First-principles data

Crystal; System; Functional; Remark; Mean length of the bonds involved in the stretch [angstrom]
amorphous SiO2 with 4.1 OH per nm²; "band of the Si-O stretch of OH bonded to Si (mixed with the antisymmetric Si-O stretch of OH bonded to Si; bend of OH bonded to Si; the higher in wavenumber of 2 such; one mode per cell), 1.5 nm² cell"; HSE06-D3(BJ); one small patch, and a learned potential made the glass; 1.593